Simulation summary

* Ru5Rh [R32]: HISS density of electronic states g(E) within roughly 0.2 eV on either side of the Fermi level 0.716 states/eV per atom
* Al2 In1 Ir3 [P4/mmm]: DFT (r2SCAN) density of electronic states g(E) within roughly 0.2 eV on either side of the Fermi level 0.275 states/eV per atom
* (100) tetragonal ZrAl3 surface, 8.0 Å thick layer: DFT-PBEsol (remark: doubtful) density of electronic states g(E) within roughly 0.2 eV on either side of the Fermi level 0.511 states/eV per atom
* (110) Hf1 Mg1 Pd1 Pt1 surface [F-43m], 6.8 Å thick layer: HISS density of electronic states g(E) within roughly 0.2 eV on either side of the Fermi level 0.493 states/eV per atom
* (101) Au4 Pt1 surface [I4/m], 10.3 Å thick layer: AM05 density of electronic states g(E) within roughly 0.2 eV on either side of the Fermi level 0.329 states/eV per atom
* Hf2 In3 Mg1 [Cmmm]: DFT-PBEsol density of electronic states g(E) within roughly 0.2 eV on either side of the Fermi level 0.372 states/eV per atom, polycrystalline shear modulus in the Voigt-Reuss-Hill approximation 53.80 GPa, polycrystalline Young's modulus (Hill) 134.8 GPa, νH 0.252, longitudinal acoustic velocity (polycrystalline average) 4.107 km/s, transverse acoustic velocity vT in polycrystalline form 2.364 km/s
* ScSbSe [P4/nmm], (110) surface, 13.4 Å film: DFT-PBEsol (remark: doubtful) density of electronic states g(E) within roughly 0.2 eV on either side of the Fermi level 0.507 states/eV per atom
* (11-20) Ba1 Pt1 Sr1 Zn1 surface [R3m], 4.4 Å thick layer: DFT (LDA) density of electronic states g(E) within roughly 0.2 eV on either side of the Fermi level 0.376 states/eV per atom